Task: estimate the rev-vdW-DF2//r²SCAN+rVV10 result for a neutral N atom on Si's site in H-covered Si(111) (1.15 nm² cell) (remark: r2SCAN+rVV10 missed its lab check; includes a rearrangement of the surface).
Answer: segregation energy from the eighth atomic layer to the top atomic layer (negative if favourable) -0.87 eV, segregation energy from the eighth atomic layer to the second atomic layer (negative if favourable) -0.59 eV, segregation energy from the eighth atomic layer to the third atomic layer (negative if favourable) -0.38 eV and segregation energy from the eighth atomic layer to the fourth atomic layer (negative if favourable) -0.12 eV